At the HSEsol level, Sr3AsClBr2 (P4/mmm, #123) shows an elastic Debye temperature of 245.2 K.
According to HSE, BaCa2Si6 (R-3, #148) has a density of states within about 0.4 eV of the Fermi level of 0.127 states/eV per atom.
According to GGA-PBEsol, LaY2NC2 (P-3m1) has a volume of 16.5 Å³/atom.
At the GFN1-xTB (tight binding) level, dhcp Cu shows an energy relative to the fcc structure of 0.45 meV/atom.